DFT results

## rutile TiO₂(110) fluorinated to 5.2 bridging and 5.2 terminal F atoms nm⁻², surface Ti atom (bonded to 4 O and 2 F; 1.9 Å below the surface's top heavy atom; one of 6 alike)
r2SCAN+rVV10 results
remark: one of several forms of this termination; the surface is metastable, as it has a lower form
shortest Ti–O bond length: 1.86 Å
d_max(Ti–O): 2.02 Å
bond length d(Ti-F): 1.97 Å